compound & case & functional & remark & result \\
\hline
interfacial F in the Ir(111)/N-TaN(0001) coincidence interface (N-terminated TaN, WC structure type) & most compressed Ir site, solute density 1/1.02 nm⁻², coincidence cell 16:13, twist 13.9°, ε(TaN) = 2.7%, 2.7% & r²SCAN & not checked against measurements; an idealized interface, with no sites tried inside the TaN & segregation energy from substitutional solution in bulk iridium (negative when the solute is bound) -0.89 eV \\
Mg at the coincidence interface of Ir(111) with Ti-terminated TiN(111) & one solute atom per 1.02 nm², matched at 16:13 surface cells, rotated by 13.9°, TiN strained by 0.8% and 0.8% & GGA-PBEsol & not checked against measurements; an idealized interface, with no sites tried inside the TiN & ΔE_seg for the most stable segregation site, bulk Ir substitutional reference (negative = attractive) -0.14 eV \\
Nb at the Σ3 symmetric tilt boundary with (112) boundary plane and [1-10] tilt axis in fcc Ir & Γ = 1/0.72 atoms/nm² & r²SCAN & this method missed its lab check & ΔE_seg for the most stable segregation site, bulk Ir substitutional reference (negative = attractive) 0.15 eV \\